Simulation summary

Crystal	System	Functional	Remark	Result
amorphous 1:3:2 indium-gallium-zinc oxide	Ga atom (bonded to 4 O; 3.16 Å from the defect) at an O vacancy (charge +2; the missing O was bonded to 2 Ga and 1 Zn; nearest metals Ga at 2.3 Å, Zn at 2.7 Å, Ga at 3.2 Å, Ga at 3.4 Å and Zn at 3.5 Å)	LAK on r2SCAN geometries	such values missed their lab check; a learned potential made the glass	nuclear quadrupole coupling constant C_Q of ⁷¹Ga 31.4 MHz
amorphous InGaZnO4	Ga atom (bonded to 5 O at 1.89 to 2.04 Å), defect-free, quenched sample 2	r²SCAN	such values missed their lab check; a learned potential made the glass	nuclear quadrupole coupling constant C_Q of ⁷¹Ga -10.0 MHz; η_Q 0.76